First-principles data

[r²SCAN] non-crystalline InGaZnO4 formed by cooling at 3 kelvin per picosecond, O atom (bonded to 2 In, 1 Ga and 1 Zn; 2.70 Å from the defect) at an O vacancy (charge +2; the missing O was bonded to 2 In, 1 Ga and 1 Zn; nearest metals In at 2.0 Å, Zn at 2.1 Å, Ga at 2.3 Å, In at 2.8 Å and In at 2.8 Å) (remark: not checked against measurements; a learned potential made the glass; includes a lasting rearrangement of the glass; without the cell's charged background, about 0.2 eV higher per unit of positive charge; with the core hole its sign may differ): initial-state O 1s binding-energy shift (relative to its element's mean in the defect-free film) = 0.21 eV, initial-state O 1s binding-energy shift (relative to the same atom without the defect) = 0.02 eV